DFT results

With r2SCAN, we obtain for V₂O₅ in No. 12 a polaron-renormalized electron effective mass of 6.2 m_0 and a polaron-renormalized hole effective mass of 9.7 m_0.

Calculations on RbGeBr₃ in No. 33 with r²SCAN+rVV10 and r²SCAN yield a polaron-renormalized electron effective mass of 0.98 m_0.

Calculations on FeSn₂(CN)₆ in No. 147 with r²SCAN+rVV10 and r²SCAN yield a polaron-renormalized electron effective mass of 6.2 m_0.

With r2SCAN, we obtain for La3ScO6 in Cmc21 a polaron-renormalized electron effective mass of 2.6 m_0.

Calculations on K₂ZnTe₂ in No. 72 with r²SCAN+rVV10 and r²SCAN yield a polaron-renormalized electron effective mass of 1.5 m_0 and a polaron-renormalized hole effective mass of 2.9 m_0.

Calculations on TiSn3O8 in Immm with r2SCAN yield a polaron-renormalized electron effective mass of 2.6 m_0.

With r2SCAN, we obtain for Mg₃Ta₆O₁₁ in No. 164 a polaron-renormalized electron effective mass of 2.0 m_0 and a polaron-renormalized hole effective mass of 3.0 m_0.

Calculations on Bi2Hg3S2Cl8 in C2/m with r²SCAN+rVV10 and r²SCAN yield a polaron-renormalized electron effective mass of 5.8 m_0.

With r²SCAN+rVV10 and r²SCAN, we obtain for GeAs2 in Pbam a polaron-renormalized electron effective mass of 0.18 m_0.